Computed values

DFT (PBEsol) gives BaCa2Mg2Sn2 (R-3m) an average DOS within approximately ±0.4 eV of the Fermi level of 0.273 states/eV per atom. HISS predicts that Sr2Pd2In3 (C2/m) has an average DOS within approximately ±0.4 eV of the Fermi level of 0.413 states/eV per atom. DFT-LDA predicts that a neutral Sb vacancy in In7As5Sb2 (Immm) (28-atom cell) has an average DOS within approximately ±0.4 eV of the Fermi level of 0.457 states/eV per atom. MACE-MPA-0 (machine-learned potential) gives Al2Co2NbPt2Ti (C222) a transverse sound velocity v_t of the polycrystalline aggregate of 2.569 km s⁻¹ and a Θ_D (elastic) of 355.0 K. SevenNet-l3i5 (machine-learned potential) gives In substituting for Al in Co2Al2Si (P-3m1) (1 in 12) a substitution energy E_sub of 1.19 eV. DFT (PBEsol) gives Zn4AsP7 (P1) a hole effective mass (harmonic mean over directions) of 0.419 m0, a median optical transition energy E_med of 4.166 eV and a formation energy referenced to the Pna21 phases of ZnP2 and ZnAs2 of 10.51 meV atom⁻¹. DFT (PBEsol) predicts that neutral interstitial hydrogen (H_i) in La2NiO6Pt (C2/m) (30-atom supercell, elemental reference states) (remark: not the ground state) has a defect formation enthalpy ΔH_f of 0.60 eV. r2SCAN+D3(BJ) predicts that ordered HfS0.5Se1.5 (P21/m) (remark: doubtful) has an electron effective mass m* of 0.53 m0. DFT (PBEsol) predicts that ordered Hg0.5Zn0.5S (Pmc21) has a bulk elastic modulus of 68 GPa. r2SCAN meta-GGA predicts that Ag2HgGeS2Te2 (C2) has a calculated energy gap of 0.28 eV. DFT (PBEsol) predicts that neutral germanium on the tin site (Ge_Sn) in GePtSn (F-43m) (24-atom host supercell) has an average DOS within approximately ±0.4 eV of the Fermi level of 0.407 states/eV per atom. DFT-LDA predicts that the L12 Pt3Sn (111) surface (11.6 Å thin film) (remark: doubtful: it includes the strain energy of another functional's geometry) has a surface energy σ of 1.65 J/m². r2SCAN meta-GGA gives the Nb7Ti (100) surface (I4/mmm) (9.2 Å thin film) a work function of 4.59 eV. r2SCAN meta-GGA predicts that the Au3LaSr (010) surface (Cmcm) (14.3 Å thin film) has an average nearest-neighbor distance of 2.960 Å, a geometric slab thickness excluding atomic radii of 11.54 Å and a shortest interatomic contact of 2.734 Å. SCAN+rVV10 gives gallium substituting for boron (Ga_B) (6-fold site) in B3Ru2 (P63/mmc) (sublattice concentration 1/24) an average DOS within approximately ±0.4 eV of the Fermi level of 0.224 states/eV per atom. DFT-LDA gives HfS6TiW (P312) (remark: doubtful) a formation energy referenced to the P-31m phases of WTi2S6 and WHf2S6 of 1.595 meV atom⁻¹. DFT (PBEsol) predicts that the AgGaOS (001) surface (P21/c) (11.6 Å thin film) has an ionization energy of 6.11 eV. BLYP predicts that MgRhNiIn (F-43m) has an average DOS within approximately ±0.2 eV of the Fermi level of 0.560 states/eV per atom and a mean Fermi velocity ⟨v_F⟩ of 4.588 10⁵ m/s. r2SCAN meta-GGA predicts that Fr2Pd3Te4 (Fmmm) has a calculated largest gap near E_F of 0.858 eV and a calculated energy gap between occupied and unoccupied states of 0.858 eV. r2SCAN meta-GGA gives BaCrF8Sn2 (P-1) a maximum local spin moment of 3.144 Bohr magnetons. r2SCAN+SOC predicts that Ag2Ba8PtRh (P2/m) has an average DOS within approximately ±0.4 eV of the Fermi level of 0.625 states/eV per atom. r2SCAN+SOC gives gallium substituting for germanium (Ga_Ge) (next to 1 Ge and 3 Sn) in CGe3Sn2 (Cm) (sublattice concentration 1/18) an average DOS within approximately ±0.4 eV of the Fermi level of 0.089 states/eV per atom. HSE06 hybrid DFT gives Ni2Ag2Cu2Al9 (P3m1) an average DOS within approximately ±0.4 eV of the Fermi level of 0.191 states/eV per atom. r2SCAN meta-GGA predicts that zinc substituting for aluminum (Zn_Al) (5-fold site) in Al2CoCu3Ti2 (Pm) (sublattice concentration 1/8) (remark: doubtful: the result may have an error that comes from the set-up or the analysis) has an avg. dopant–NN distance (5 neighbors) of 2.559 Å.